With r2SCAN meta-GGA, we obtain for PdAl2 (space group Fm-3m) a volume per atom of 17 Å³ per atom.
With r2SCAN meta-GGA, we obtain for Sr2Rh5Sn4 (space group Fmmm) a volume per atom of 22 Å³ per atom.